When P-6m2 WN(0001) on Fm-3m ZrO2(111) is calculated with r2SCAN+rVV10 (remark: this method failed a lab check: work of separation), the ideal work of separation (W_sep) is 1.85 J m-2.